{"compound": "bulk tetragonal (P4mm) PbTiO3", "system": "at -2% biaxial strain in its (001) plane", "method": "r2SCAN+rVV10", "remark": "not checked against measurements", "spontaneous polarization normal to (001) [μC/cm²]": 110.5}